At the r2SCAN+rVV10 level, HfNb2Se6 (space group C2/m) shows a Nb–Se nearest-neighbor distance of 2.57 angstrom and a Hf–Se nearest-neighbor distance of 2.63 angstrom.

According to r²SCAN, SrCrNiP2 (space group I-4m2) has a Cr–P nearest-neighbor distance of 2.30 angstrom, a Ni–P nearest-neighbor distance of 2.30 angstrom and a Sr–P nearest-neighbor distance of 3.22 angstrom.

At the r2SCAN+rVV10 level, CuHgSBr (space group Pmma) shows a Cu–S nearest-neighbor distance of 2.23 angstrom, a Hg–S nearest-neighbor distance of 2.39 angstrom and a Cu–Br nearest-neighbor distance of 2.43 angstrom.

According to r²SCAN, LaAg2PuO2Te2 (space group P4mm) has a Pu–O nearest-neighbor distance of 2.37 angstrom, a La–O nearest-neighbor distance of 2.41 angstrom and an Ag–Te nearest-neighbor distance of 2.90 angstrom.

At the r2SCAN+rVV10 level, InZrCl5 (space group C2/c) shows a Zr–Cl nearest-neighbor distance of 2.41 angstrom and an In–Cl nearest-neighbor distance of 3.08 angstrom.

At the r²SCAN level, PdIn4 (space group P4/mmm) shows a Pd–In nearest-neighbor distance of 2.76 angstrom.

At the r2SCAN+rVV10 level, CsKPdTe2 (space group Imm2) shows a Pd–Te nearest-neighbor distance of 2.66 angstrom, a K–Te nearest-neighbor distance of 3.61 angstrom and a Cs–Te nearest-neighbor distance of 3.71 angstrom.

At the r2SCAN+rVV10 level, C11H13CrNO5S (space group P-1) shows a N–H nearest-neighbor distance of 1.01 angstrom, a H–C nearest-neighbor distance of 1.09 angstrom, a C–O nearest-neighbor distance of 1.15 angstrom, a N–C nearest-neighbor distance of 1.33 angstrom, a shortest C–C distance of 1.40 angstrom and a C–S nearest-neighbor distance of 1.77 angstrom.

According to r2SCAN+rVV10, Tl3InSe2 (space group C2/m) has an In–Se nearest-neighbor distance of 2.81 angstrom and a Tl–Se nearest-neighbor distance of 2.98 angstrom.

At the r²SCAN level, Ti5GaSb3 (space group P63/mcm) shows a Ti–Ga nearest-neighbor distance of 2.60 angstrom, a shortest Ti–Ti distance of 2.75 angstrom and a Ti–Sb nearest-neighbor distance of 2.81 angstrom.

According to r²SCAN, Ba2Nb2TeO10 (space group Pbca) has a Nb–O nearest-neighbor distance of 1.79 angstrom, a Te–O nearest-neighbor distance of 1.89 angstrom and a Ba–O nearest-neighbor distance of 2.76 angstrom.

At the r2SCAN+U+rVV10 level, CsYMnCl6 (space group P312) shows a Mn–Cl nearest-neighbor distance of 2.55 angstrom, an Y–Cl nearest-neighbor distance of 2.64 angstrom and a Cs–Cl nearest-neighbor distance of 3.43 angstrom.